Simulation summary

HSE06 run on EuHg [R-3m] finished: density of states within about 0.4 eV of the Fermi level = 0.645 states/eV per atom, spin polarisation near the Fermi level = 17.76 %, largest spin moment on one atom = 7.093 μB
PBEsol run on orthorhombic Ti6Co5Cu [#71] finished: density of states within about 0.4 eV of the Fermi level = 1.116 states/eV per atom, spin polarisation near the Fermi level = 12.10 %, largest spin moment on one atom = 0.778 μB
HSEsol run on orthorhombic La2NiSb [#62], +1% [001] uniaxial strain finished: density of states within about 0.4 eV of the Fermi level = 0.602 states/eV per atom, energy relative to the unstrained cell = 0.428 meV/atom, uniaxial stress, positive in tension = 0.494 GPa
r2SCAN run on trigonal ScNbN2 [#156] finished: density of states within about 0.4 eV of the Fermi level = 0.264 states/eV per atom, energy relative to the P63/mmc order = 237.5 meV/atom
N12 run on rhombohedral Ge2Si3C2 [#160], at 1.5 gigapascals finished: density of states within about 0.4 eV of the Fermi level = 0.139 states/eV per atom
r2SCAN run on monoclinic FeSn (iron monostannide) [#12], spin-restricted finished: density of states within about 0.4 eV of the Fermi level = 1.353 states/eV per atom
PBEsol run on tetragonal Hf6TiMnPd4 [#107] (remark: not the ground state) finished: density of states within about 0.4 eV of the Fermi level = 0.809 states/eV per atom, spin polarisation near the Fermi level = 9.85 %, largest spin moment on one atom = 3.087 μB
PBEsol run on orthorhombic Ga2CrTeO8 [#65], biaxially strained by -1.2% in the (001) plane finished: density of states within about 0.4 eV of the Fermi level = 0.180 states/eV per atom, spin polarisation near the Fermi level = 88.15 %, largest spin moment on one atom = 1.952 μB, mean in-plane stress, positive in tension = -4.431 GPa
r2SCAN run on trigonal Al3Ga3N5As [#156] finished: density of states within about 0.4 eV of the Fermi level = 0.103 states/eV per atom
rev-vdW-DF2 run on rhombohedral GeSi4C2 [#160] finished: density of states within about 0.4 eV of the Fermi level = 0.171 states/eV per atom
optPBE-vdW run on tetragonal Nb2CoIrNi8 [#115], -1.6% [100] uniaxial strain finished: density of states within about 0.4 eV of the Fermi level = 1.042 states/eV per atom, spin polarisation near the Fermi level = -24.52 %, largest spin moment on one atom = 1.409 μB
PBEsol run on Y2BiTe [R-3m] finished: density of states within about 0.4 eV of the Fermi level = 0.416 states/eV per atom
r2SCAN+rVV10 run on rhombohedral Ge3Si6C5 [#160], at 1 gigapascals finished: density of states within about 0.4 eV of the Fermi level = 0.279 states/eV per atom
N12 run on tetragonal MgFe2Pd9 [#139], I4/mmm configuration, 56% heteroatomic pairs finished: density of states within about 0.4 eV of the Fermi level = 0.985 states/eV per atom, spin polarisation near the Fermi level = -34.86 %, largest spin moment on one atom = 3.089 μB
PBEsol run on orthorhombic Zr3Bi2Sb [#63], -1.5% [010] uniaxial strain finished: density of states within about 0.4 eV of the Fermi level = 0.631 states/eV per atom, energy relative to the unstrained cell = 3.001 meV/atom, uniaxial stress, positive in tension = -2.695 GPa
vdW-DF2 run on hexagonal Nb2Cu3Ni [#194] finished: density of states within about 0.4 eV of the Fermi level = 1.006 states/eV per atom